DFT results

| Crystal | System | Functional | Remark | Result |
|---|---|---|---|---|
| TiN(100) (clean surface) | reaction [C6H6N]* + ZrCl4 → Cl* + [C6H6N]ZrCl3 at a full inhibitor layer of aniline (bound by aniline → C6H6N* + ½ H2; 4.5 per nm²), 1.78 nm² cell | r2SCAN+rVV10 | not checked against measurements; from a constrained structure, not a true saddle; the constraint may raise the top | saddle-point energy relative to the isolated reactants 0.94 eV; activation barrier from the adsorbed state 1.35 eV |
| amorphous HfO2 with 6.7 OH per nm² | reaction [C2H4S2]H* + Hf(NMe2)4 → [C2H4S2]Hf(NMe2)3* + HNMe2 (Hf(NMe2)4 = tetrakis(dimethylamido)hafnium) at a full inhibitor layer of 1,2-ethanedithiol (bound by ethanedithiol + OH* → C2H5S2* + H2O; 3.3 per nm²), less one molecule per cell,, 1.19 nm² cell | HSE06-D3(BJ)//r2SCAN+rVV10 | not checked against measurements; one patch of a glass that a learned potential made | saddle-point energy relative to the isolated reactants -0.79 eV; ΔE_rxn (separated reactants → adsorbed products) -1.54 eV; overall reaction energy, separated reactants to separated products -0.92 eV |